Calculated properties

Within GGA-PBEsol, Lu₄Se₅S (P-1) (remark: doubtful) is found to have a static relative permittivity of 20. beryllium zinc cadmium telluride (Be₂ZnCdTe₄) (Pm) was studied in GGA-PBEsol, where its static relative permittivity equals 10. Within r²SCAN, rhombohedral AlBiO₃ (R3c) (+4.5% shear strain between [1-100] and [11-20]) is found to have a static relative permittivity of 48. In experiments on unstrained AlBiO3 (rhombohedral, R3c), the static permittivity is 94.2 (ceramic, 298 K). Na2CaSnSTe3 (Cm) (+3% biaxial strain in the (100) plane) was studied in r²SCAN, where its static relative permittivity equals 7. Within r²SCAN, LN-type SnZnO₃ is found to have a static relative permittivity of 16. CdBeGeO₄ (I-4) was studied in GGA-PBEsol, where its static relative permittivity equals 9. Zn₄BeSe₄Te (Imm2) was studied in r²SCAN, where its static relative permittivity equals 10. IrSiSe (P2₁/c) was studied in GGA-PBEsol (remark: doubtful), where its static relative permittivity equals 21. beryllium cadmium sulfide (BeCd₃S₄) (P-43m) (+1% biaxial strain in the (001) plane, other dimensions held) was studied in BLYP+D3(BJ), where its static relative permittivity equals 10. Within r2SCAN+D3(BJ), strontium oxide (SrO₂) (Cmcm) (+1.5% uniaxial strain along [001]) is found to have a static relative permittivity of 7. magnesium tungsten oxide (Mg₂WO₅) (Cmcm) was studied in GGA-PBEsol, where its static relative permittivity equals 36. Within r²SCAN, zinc tin selenide (Zn₂SnSe₄) (I-4) (at 1.5 GPa) is found to have a static relative permittivity of 10. indium aluminum nitride (In₂Al₃N₅) (R3m) was studied in r2SCAN+D4, where its static relative permittivity equals 10. Within GGA-PBEsol, KHClI (Pm) (at 4 GPa) is found to have a static relative permittivity of 9. yttrium gallium aluminum nitride (YGaAl₃N₅) (Imm2) (+0.5% biaxial strain in the (100) plane) was studied in GGA-PBEsol, where its static relative permittivity equals 11. Within GGA-PBEsol, calcium magnesium carbide (Ca₃MgC₆) (Pm) is found to have a static relative permittivity of 12. Within GGA-PBEsol, Al₃PAs₂ (Cmc2₁) is found to have a static relative permittivity of 11. Within GGA-PBEsol, strontium gold bismuth oxide (Sr₂AuBiO₆) (C2/m) (-0.8% biaxial strain in the (010) plane) is found to have a static relative permittivity of 18. rhombohedral SnCdO₃ was studied in GGA-PBEsol (remark: doubtful), where its static relative permittivity equals 13. Within LDA, Al5P2AsN2 (I-4m2) (at 3 GPa) is found to have a static relative permittivity of 12. Within r²SCAN, AlAu₂AsS₄ (P1) (remark: doubtful: it relaxed to a cell whose proportions differ from the given one's by over 8%) is found to have a static relative permittivity of 8. Within GGA-PBEsol, Be₇HgS₅Se₃ (P3m1) (remark: doubtful) is found to have a static relative permittivity of 9. silver calcium cobalt hydride (AgCaCoH₆) (F-43m) was studied in GGA-PBEsol, where its static relative permittivity equals 12. Rb2Sc2F4Br3Cl (I4mm) (-4.5% biaxial strain in the (001) plane) was studied in GGA-PBEsol, where its static relative permittivity equals 9. rubidium hydride (RbH) (P6₃/mmc) (on the lattice of CsH) was studied in r²SCAN, where its static relative permittivity equals 10. Within r²SCAN, NaCd2GaSe2S2 (Fmm2) is found to have a static relative permittivity of 9. Within r²SCAN, NaCl-type BaPo is found to have a static relative permittivity of 12. Within GGA-PBEsol, BaLa2HfO6 (R3) is found to have a static relative permittivity of 20. Within GGA-PBEsol, KLiCdS2 (I-4m2) is found to have a static relative permittivity of 13. LaLuCu2O2Se2 (P4mm) was studied in r²SCAN, where its static relative permittivity equals 21. cadmium hafnium nitride (CdHfN₂) (I-42d) was studied in GGA-PBEsol, where its static relative permittivity equals 12. Within r²SCAN, rhombohedral perovskite NbKO₃ (-2% biaxial strain in the (11-20) plane) (remark: doubtful) is found to have a static relative permittivity of 266. In experiments on unstrained NbKO3 (Amm2), the static permittivity is 700 (293 K, approximate value).